crystal & case & theory & remark & binding energy (positive if bound) relative to a free H atom and a free OH radical (charge 0 before and after) [eV] & binding energy (positive if bound) relative to a free H atom and a free OH radical (Fermi level at the VBM of Si0.5Ge0.5) [eV] & binding energy (positive if bound) relative to a free H atom and a free OH radical (Fermi level at mid-gap of Si0.5Ge0.5) [eV] & binding energy (positive if bound) relative to a free H atom and a free OH radical (Fermi level at the CBM of Si0.5Ge0.5) [eV] \\
\hline
O vacancy with added H and OH near the interface of SiO2 on Si0.5Ge0.5(001) strained to Si & d$_{int}$ = 0.3 Å (in Si$_{0.5}$Ge$_{0.5}$, from interface #1) & DFT-HSE06 & one site in one model; a lower structure may be missing; not checked against measurements & 6.44 & 6.44 & 6.44 & 6.44 \\